Computed values

PBE predicts that tetragonal Li3PSe4 [I-42m, no. 121] has an incompressibility of 28 GPa.